compound, symmetry, functional, remark, result
Ag2RhF6, P21/c, r2SCAN, -, magnetization M 0.11 μB/atom
Bi3ScMo2O12, C2/c, HSE06, -, calculated VBM–CBM gap 3.87 eV
W2Ni3Si, P63/mmc, r2SCAN, -, plasma frequency ωp 2.97 eV; Fermi-surface rms average of vF 2.46 ×10⁵ m/s; bulk resistivity × electron mean free path 14.7 ×10⁻¹⁶ Ω m²; lowest plasma frequency ωp 2.88 eV; largest principal plasma frequency 3.15 eV; figure of merit ρλ along the optimal transport axis 13.0 ×10⁻¹⁶ Ω m²
Ba4AgAu3, Pm, r2SCAN, -, orbital-resolved DOS at EF for Ba 5d (eV⁻¹ per Ba atom) 0.85; orbital-resolved DOS at EF for Ag 4d (eV⁻¹ per Ag atom) 0.021; orbital-resolved DOS at EF for Au 5d (eV⁻¹ per Au atom) 0.034
La4GeAs2Se, P2/m, r²SCAN+rVV10, -, average volume of lanthanum atoms by Bader partitioning 23.4 Å³; average volume of germanium atoms by Bader partitioning 36.7 Å³; average volume of arsenic atoms by Bader partitioning 35.5 Å³; average volume of selenium atoms by Bader partitioning 34.3 Å³
La3Zn2In, P4/mmm, r2SCAN, -, net magnetization 0.017 T; spin polarization ratio at the Fermi level 3 %
CsTlBr2, R-3m, r²SCAN+rVV10, -, average QTAIM charge of Cs 0.83 e; average QTAIM charge of Tl 0.68 e; average QTAIM charge of Br -0.75 e
La10Sb3Se7, C2/m, r²SCAN+rVV10, -, cell volume per atom 30.1 Å³ per atom
Ca2Au3In4, Pnma, r2SCAN, -, average QTAIM charge of Ca 1.44 e; average QTAIM charge of Au -1.31 e; average QTAIM charge of In 0.26 e
TiV2Ni, P4mm, r2SCAN, -, ρλ along the worst axis 14.2 ×10⁻¹⁶ Ω m²
Ba2TbTaO6, Fm-3m, r²SCAN shifted to the HSE06 gap, 4f levels left out, "refractive index in the long-wavelength limit 2.01; high-frequency dielectric constant ε∞ 4.05; RI at 589 nm 2.05; reciprocal dispersive power 36; E_onset (direct absorption, α = 1/μm) 5.15 eV; calculated absorption edge offset above Eg 0.20 eV"
BaMg(CO3)2, R-3m, r2SCAN, -, K/μ 2.21; longitudinal elastic wave velocity (vl) 5.82 km/s; speed of sound (transverse waves) 3.09 km/s; average speed of sound 3.45 km/s; Debye characteristic temperature 448 K; κ_min 1.3 W m⁻¹ K⁻¹
YPd8Ga4, I4/mmm, r2SCAN, -, interband imaginary permittivity ε″ at 3 eV 11; interband imaginary permittivity ε″ at 5 eV 5.1
CoPtCu, Pmmn, r2SCAN, -, calculated VBM–CBM gap 0.00 eV
Sr2ZnGe2, C2/m, r2SCAN, -, real part of the dielectric function at 633 nm 13; absorptive part ε2 of the complex permittivity for 633 nm light 18
CsNa2TiCl6, P1, r²SCAN+U+rVV10, -, E_above_hull 73 meV per atom; density 2.72 g/cm^3
PuAuBi2, P4/nmm, r²SCAN+rVV10, -, density of states at the Fermi level 0.63 per eV per atom
Sr8AuN2, C2/m, r²SCAN+rVV10, -, cell volume per atom 43.0 Å³ per atom
AgSe2, Pa-3, r2SCAN, -, E_f -0.09 eV/atom
Nb5WMo6, Immm, r2SCAN, -, interband imaginary permittivity ε″ at 0.5 eV 40; interband imaginary permittivity ε″ at 0.75 eV 34; interband imaginary permittivity ε″ at 1 eV 30; interband imaginary permittivity ε″ at 1.25 eV 31; interband imaginary permittivity ε″ at 1.5 eV 32; interband imaginary permittivity ε″ at 2 eV 20
MnSbO4, Cmmm, r²SCAN+U shifted to the HSE06 gap, -, refractive index in the long-wavelength limit 2.04; high-frequency dielectric constant ε∞ 4.16; RI at 589 nm 2.10; optical anisotropy Δn in the long-wavelength limit 0.268; Δn(589 nm) 0.288; reciprocal dispersive power 24
CrRh4Zn3, Pmmm, r2SCAN, -, magnetization M 0.00 μB/atom
ZrRhCuSn, F-43m, r2SCAN, -, intensity reflection coefficient at 450 nm 48 %; intensity reflection coefficient at 550 nm 49 %; intensity reflection coefficient at 633 nm 45 %; intensity reflection coefficient at 650 nm 46 %
YCu2ScO4, P-3m1, r2SCAN, -, E_f -2.55 eV/atom
La2Ni4CuSn3, P-4m2, r2SCAN, -, ρλ along the worst axis 24.9 ×10⁻¹⁶ Ω m²
Au2Zn3, Fdd2, r2SCAN, -, interband imaginary permittivity ε″ at 0.5 eV 84; interband imaginary permittivity ε″ at 0.75 eV 94; interband imaginary permittivity ε″ at 1 eV 60; interband imaginary permittivity ε″ at 1.25 eV 47; interband imaginary permittivity ε″ at 1.5 eV 39; interband imaginary permittivity ε″ at 2 eV 28
K3LuV2O8, P21/m, r²SCAN + spin-orbit coupling, -, r²SCAN bandgap including SOC 3.89 eV
Sr6La2Al5Ta3O24, R-3m, r²SCAN + spin-orbit coupling, -, VB spin splitting 0.00 meV; linear-in-k valence-band spin-splitting parameter 0.00 eV Å; spin splitting of the conduction band 0.00 meV; conduction-band spin-splitting constant α 0.00 eV Å
BaZrSb2, R-3m, HSE06, -, calculated VBM–CBM gap 0.00 eV
LiTaO3, Cmcm, r2SCAN, -, CBM effective mass 0.57 mₑ
RbLiSi2O5, P21, r2SCAN, -, "occupation n_4p per Rb atom 6.0; rubidium 4p band centre (filled states only, valence band top at zero) -8.48 eV; occupation n_3p per Si atom 0.9; silicon 3p band centre (filled states only, valence band top at zero) -4.51 eV; occupation n_2p per O atom 5.2; oxygen 2p band centre (filled states only, valence band top at zero) -2.52 eV"
La2Rh3Ge5, Ibam, r2SCAN, -, density of states at the Fermi level 0.46 per eV per atom